DFT results

| crystal | symmetry | method | remark | DOS within ~0.4 eV of E_F [states/eV per atom] | spin polarization near the Fermi level [%] | largest on-site spin moment [Bohr magnetons] |
|---|---|---|---|---|---|---|
| Li2CuMn3O8 | R-3m | PBE | doubtful | 0.268 | 21.50 | 2.395 |